Relaxed structures from a DFT study of Zn2SnO4 (P4122) with Hf on 12.5% of the Sn sites (1.5×10²¹ cm⁻³); periodic array of neutral dopants, at the undoped r2SCAN lattice

They can include metastable forms, forms that only their symmetry keeps from distorting, and reference structures, such as a clean host or a free molecule. Many lattices were held, and may come from another functional.

A doped cell (1 Hf, 32 O, 7 Sn and 16 Zn atoms), relaxed in r2SCAN on the undoped crystal's lattice:
56
Lattice="6.133 6.133 0 -6.133 6.133 0 0 6.133 8.6148" pbc="T T T"
Zn 0.004 1.392 0.005
O -1.566 6.168 0.03
Hf -3.069 7.501 0.001
Sn 3.064 7.559 0.001
O -1.581 2.923 0.082
O 4.572 6.197 0.057
O -1.58 9.065 0.089
Zn 1.546 4.568 1.061
Zn 1.538 10.682 1.092
O -0.061 1.571 2.102
O -2.947 7.725 2.067
O -0.074 7.699 2.096
O 3.198 7.716 2.072
Sn -1.449 9.207 2.15
Sn -1.438 3.07 2.152
O -2.928 4.567 2.235
O -0.062 4.569 2.208
Zn -1.371 6.134 2.162
O -2.937 10.698 2.235
O -0.067 10.7 2.22
Zn -1.379 12.271 2.156
Zn -4.577 7.696 3.239
Zn 1.548 7.693 3.231
O -1.583 9.341 4.225
O 4.555 9.344 4.222
Zn -0.002 4.746 4.309
O -1.563 6.078 4.255
Sn -3.07 10.84 4.307
Sn 3.066 10.84 4.309
Zn -0.002 10.882 4.307
O -1.568 12.211 4.252
O 1.559 6.078 4.361
O -4.559 9.344 4.394
O 1.579 9.341 4.39
O 1.563 12.211 4.363
Zn -1.554 7.693 5.386
Zn -1.562 13.828 5.377
O -6.075 10.702 6.409
O -3.209 10.699 6.381
O 0.061 10.7 6.395
O 2.932 10.697 6.38
Zn 1.368 6.134 6.454
O 0.069 7.699 6.52
O 2.94 7.724 6.549
Sn 1.443 9.207 6.466
Zn 1.373 12.271 6.46
O 0.055 13.837 6.514
O 2.93 13.848 6.544
Sn 1.433 15.336 6.464
Zn -1.542 10.683 7.526
Zn 4.582 10.701 7.555
O 1.575 9.066 8.527
O 1.576 15.189 8.534
O -4.571 12.301 8.587
O 1.556 12.33 8.558
Zn -0.008 13.659 8.612
